Calculated properties

* amorphous Al53Ti47 oxide: r2SCAN+rVV10 (remark: a learned potential made the glass; this method failed its lab check; its conductivities tend to be low) Allen-Feldman thermal conductivity at 300 K 1.31 W/(m K), thermal diffusivity at 300 K 0.515 mm²/s
* Ge–Sb–S glass (49 at.% Ge, 15 at.% Sb and 36 at.% S): r2SCAN+rVV10 (remark: a learned potential made the glass; this method failed its lab check; its conductivities tend to be low) Allen-Feldman thermal conductivity at 300 K 0.223 W/(m K), thermal diffusivity at 300 K 0.144 mm²/s
* amorphous Si17Te70Se13: r2SCAN+rVV10 (remark: a learned potential made the glass; this method failed its lab check; its conductivities tend to be low) Allen-Feldman thermal conductivity at 300 K 0.118 W/(m K), thermal diffusivity at 300 K 0.107 mm²/s
* amorphous Bi53Pb33Ta14 oxide: r2SCAN+rVV10 (remark: a learned potential made the glass; this method failed its lab check; its conductivities tend to be low) Allen-Feldman thermal conductivity at 300 K 0.413 W/(m K), thermal diffusivity at 300 K 0.220 mm²/s